DFT results

potassium metatitanate (K₂TiO₃) (Cmcm, #63) was studied in HSE06, where its enthalpy of formation equals -2.50 eV/atom. Experiment gives it a formation enthalpy of -1610 kJ/mol.

B₄GdMn (Pbam, #55) was studied in r2SCAN, where its enthalpy of formation equals -0.61 eV/atom.

O₄PdSm₂ (Cmce, #64) was studied in HSE06, where its enthalpy of formation equals -2.72 eV/atom.

Within r2SCAN, AlPdY₂ (P4/mmm, #123) is found to have an enthalpy of formation of -0.66 eV/atom.

Ca₂Cl₅In (Cmcm, #63) was studied in r2SCAN+rVV10, where its enthalpy of formation equals -2.32 eV/atom.

BaPd2Au3 (P6/mmm) was studied in r2SCAN, where its enthalpy of formation equals -0.55 eV/atom.

Within r2SCAN+rVV10, GdIrSb (Pnma, #62) is found to have an enthalpy of formation of -0.98 eV/atom.

Li₂S₄SiSr (I4̄2m, #121) was studied in HSE06, where its enthalpy of formation equals -1.51 eV/atom.

Within r2SCAN+rVV10, ZnMnIn4S8 (Cm) is found to have an enthalpy of formation of -0.83 eV/atom.

Within r2SCAN, NaCaAsO4 (Cmcm) is found to have an enthalpy of formation of -2.28 eV/atom.

thorium nitride chloride (ThNCl) (R3̄m, #166) was studied in optB86b-vdW, where its enthalpy of formation equals -2.28 eV/atom.

Within optB86b-vdW, alpha-tin monosulfide is found to have an enthalpy of formation of -0.54 eV/atom. Experiment gives it a formation enthalpy of -102 kJ/mol.